orthorhombic Cs2RbCoF6 in Immm, no. 71 by r2SCAN+U shifted to the HSE06 gap -> direct absorption onset at α = 10 μm⁻¹ 5.32 eV, 589 nm absorption coefficient due to k-conserving transitions 0.00 per μm, ideal solar conversion efficiency of a 0.5 micron thick PV cell without phonon-assisted absorption 0.0 %